First-principles data

With vdW-DF2, we obtain for monoclinic MgZnSi₂N₄ [Pc] (uniaxial strain ε = +2.4% along [010]) a directional harmonic mean hole mass ⟨1/mh*⟩⁻¹ of 1.191 m0.
With PBEsol, we obtain for TiRuO3 [R3c] a directional harmonic mean hole mass ⟨1/mh*⟩⁻¹ of 0.585 m0.